First-principles data

- AuPt₅Mg₆ (space group P2/m, #10), neutral N at an interstitial site, simulation box of 24 atoms: r2SCAN greatest distance moved by any host atom 0.387 Å
- Co₂BaS₃ (space group Cmcm, #63), Br incorporated on the S sublattice (4-fold site), 1 out of 12: r2SCAN ΔE_sub 0.7 eV
- Al₃RhMg₃Si₂ (space group P6̄2m, #189), (101̄0) surface, 17.4 Å thick film: HSE06 electronic density of states near the Fermi level (within about 0.2 eV) 0.285 states/eV per atom
- CuMn₂As₂O₈ (space group P1̄, #2), neutral H at an interstitial site, 26-atom cell, chemical potentials of the pure elements: LDA (remark: doubtful: it includes the strain energy of another functional's geometry) energy of formation -1.0 eV